At the r2SCAN meta-GGA level, the 24 In atoms in amorphous In-Ga oxide (In:Ga = 1:2) (defect-free, quenched sample 7) (remark: such values missed their lab check, which had only other elements; a learned potential made the glass) shows an overall mean magnitude of the ¹¹⁵In NMR quadrupolar coupling C_Q of 240 MHz, a site-averaged magnitude of the ¹¹⁵In NMR quadrupolar coupling C_Q (9 sites with 5 O in the first coordination shell) of 240 MHz and a site-averaged magnitude of the ¹¹⁵In NMR quadrupolar coupling C_Q (13 sites with 6 O in the first coordination shell) of 235 MHz.
According to r2SCAN meta-GGA, a-In–Ga–Zn–O with cation ratio In:Ga:Zn = 3:2:1 (defect-free) (remark: such values missed their lab check, which had only other elements; a learned potential made the glass) has a ¹¹⁵In C_Q magnitude averaged over sites and over 8 quenched models of 205 MHz, a lower end of the range of mean ¹¹⁵In C_Q magnitudes across 8 quenched samples of 188 MHz, a ¹¹⁵In NMR quadrupolar coupling C_Q (mean absolute value, maximum over 8 melt-quench models) of 221 MHz and a 1σ variation of the mean ¹¹⁵In C_Q magnitude across 8 quenched samples of 13 MHz.
According to r2SCAN meta-GGA, amorphous In-Ga-Zn oxide (In:Ga:Zn = 1:1:4) (defect-free) (remark: such values missed their lab check, which had only other elements; a learned potential made the glass) has a ¹¹⁵In C_Q magnitude averaged over sites and over 6 quenched models of 201 MHz, a lower end of the range of mean ¹¹⁵In C_Q magnitudes across 6 quenched samples of 172 MHz, a ¹¹⁵In NMR quadrupolar coupling C_Q (mean absolute value, maximum over 6 melt-quench models) of 235 MHz and a 1σ variation of the mean ¹¹⁵In C_Q magnitude across 6 quenched samples of 22 MHz.